{"formula": "K substituted at the Ta position in non-crystalline Ni₅₀Ta₅₀", "case": "site-averaged", "xc": "DFT (r2SCAN)", "remark": "a learned potential made the glass", "net Bader charge of K [e]": 0.43, "K Bader volume [Å³]": 12.9, "magnetic moment per K atom [Bohr magnetons]": 0, "shortest K–X distance (X = any atom) [Å]": 2.59}
{"formula": "K substituted at the Ta position in non-crystalline TaB₂", "case": "site-averaged", "xc": "DFT (r2SCAN)", "remark": "a learned potential made the glass", "net Bader charge of K [e]": 0.54, "K Bader volume [Å³]": 12.1, "magnetic moment per K atom [Bohr magnetons]": 0, "shortest K–X distance (X = any atom) [Å]": 2.43}
{"formula": "Al₃Ru₂", "sg": "I4/mmm, tetragonal", "case": "K_Ru center", "xc": "DFT (r2SCAN)", "K Bader charge [e]": 0.44, "μ(K) [Bohr magnetons]": 0.04, "Ω_rel [Å³]": 17.4, "nearest K–Ru separation [Å]": 2.75, "nearest K–Al separation [Å]": 2.76}